Computed values

## KLaSn₂O₆ (space group P4/mmm), +2.4% uniaxial deformation along [100], cell otherwise fixed
DFT-PBEsol results
mean electron effective mass: 0.19 electron masses

## Na₂ThP₂ (space group P3̄m1)
HSEsol results
mean electron effective mass: 0.55 electron masses

## C₈H₈OSe₂ (space group P1̄)
rVV10 results
remark: doubtful
mean electron effective mass: 3.92 electron masses

## Cu6TaVTe8 (space group P-4m2)
DFT-r2SCAN results
mean electron effective mass: 1.26 electron masses